Formula  Symmetry  Method  Result
Rb2Hg2Te2Se  C2/m, No. 12  r²SCAN+rVV10  avg. Bader charge (Rb) 0.80 e; avg. Bader charge (Hg) 0.22 e; avg. Bader charge (Te) -0.56 e; avg. Bader charge (Se) -0.93 e
SrAg4Al4  I4/m, No. 87  r²SCAN  avg. Bader charge (Sr) 1.47 e; avg. Bader charge (Ag) -1.50 e; avg. Bader charge (Al) 1.13 e
Ti4Pd3Zn2  P-3m1, No. 164  r²SCAN  avg. Bader charge (Ti) 1.29 e; avg. Bader charge (Pd) -1.41 e; avg. Bader charge (Zn) -0.47 e
Rb2RaO2  P2_1/c, No. 14  r²SCAN+rVV10  avg. Bader charge (Rb) 0.77 e; avg. Bader charge (Ra) 1.44 e; avg. Bader charge (O) -1.49 e
PaHTeSe  R3m, No. 160  r²SCAN+rVV10  avg. Bader charge (Pa) 2.01 e; avg. Bader charge (H) -0.53 e; avg. Bader charge (Te) -0.62 e; avg. Bader charge (Se) -0.86 e
La2MoN4  P2_1/c, No. 14  r²SCAN  avg. Bader charge (La) 1.98 e; avg. Bader charge (Mo) 2.10 e; avg. Bader charge (N) -1.51 e
Nb4Fe3Si5  Amm2, No. 38  r²SCAN  avg. Bader charge (Nb) 0.89 e; avg. Bader charge (Fe) -0.35 e; avg. Bader charge (Si) -0.50 e
CaInBi  Pnma, No. 62  r²SCAN+rVV10  avg. Bader charge (Ca) 1.39 e; avg. Bader charge (In) -0.06 e; avg. Bader charge (Bi) -1.33 e
SrPd2In  R-3m, No. 166  r²SCAN  avg. Bader charge (Sr) 1.40 e; avg. Bader charge (Pd) -0.84 e; avg. Bader charge (In) 0.27 e
CsIn2Cl3  Pmc2_1, No. 26  r²SCAN+rVV10  avg. Bader charge (Cs) 0.85 e; avg. Bader charge (In) 0.73 e; avg. Bader charge (Cl) -0.77 e
AgBrCl  Cm, No. 8  r²SCAN+rVV10  avg. Bader charge (Ag) 0.73 e; avg. Bader charge (Br) -0.28 e; avg. Bader charge (Cl) -0.45 e
C15H15N5O3Zn  P-1, No. 2  r²SCAN+rVV10  avg. Bader charge (Zn) 1.32 e; avg. Bader charge (C) 0.47 e; avg. Bader charge (O) -1.28 e; avg. Bader charge (N) -1.34 e; avg. Bader charge (H) 0.15 e
CoNi5Zn6  Cmmm, No. 65  r²SCAN  avg. Bader charge (Co) -0.06 e; avg. Bader charge (Ni) -0.24 e; avg. Bader charge (Zn) 0.21 e
Ca2Pt3Zn  R-3m  r²SCAN  avg. Bader charge (Ca) 1.38 e; avg. Bader charge (Pt) -1.02 e; avg. Bader charge (Zn) 0.31 e
Sr3Ni4As4  Immm, No. 71  r²SCAN  avg. Bader charge (Sr) 1.38 e; avg. Bader charge (Ni) -0.17 e; avg. Bader charge (As) -0.87 e
Ca4Ti4GeSi3O20  P1, No. 1  r²SCAN  avg. Bader charge (Ca) 1.64 e; avg. Bader charge (Ti) 2.40 e; avg. Bader charge (Ge) 2.46 e; avg. Bader charge (Si) 3.31 e; avg. Bader charge (O) -1.43 e
Fr3EuF6  R-3m  r²SCAN  avg. Bader charge (Fr) 0.93 e; avg. Bader charge (Eu) 2.25 e; avg. Bader charge (F) -0.84 e
WFe2Pt  P4/mmm, No. 123  r²SCAN  avg. Bader charge (W) 0.64 e; avg. Bader charge (Fe) 0.29 e; avg. Bader charge (Pt) -1.23 e
Sr2Sb  I4/mmm, No. 139  r²SCAN+rVV10  avg. Bader charge (Sr) 1.22 e; avg. Bader charge (Sb) -2.12 e
CeAcB12  P4/mmm, No. 123  r²SCAN  avg. Bader charge (Ce) 1.73 e; avg. Bader charge (Ac) 1.91 e; avg. Bader charge (B) -0.30 e
K2Cm2Ti3O10  I4/mmm, No. 139  r²SCAN  avg. Bader charge (K) 0.84 e; ⟨q_Bader⟩(Cm) 2.17 e; avg. Bader charge (Ti) 2.31 e; avg. Bader charge (O) -1.29 e
InSn4Bi  C2/m, No. 12  r²SCAN  avg. Bader charge (In) 0.15 e; avg. Bader charge (Sn) -0.02 e; avg. Bader charge (Bi) -0.09 e
SrPd2  P6_3/mmc, No. 194  r²SCAN  avg. Bader charge (Sr) 1.33 e; avg. Bader charge (Pd) -0.66 e
ScAlCr2S6  R3, No. 146  r²SCAN  avg. Bader charge (Sc) 1.88 e; avg. Bader charge (Al) 2.37 e; avg. Bader charge (Cr) 1.42 e; avg. Bader charge (S) -1.18 e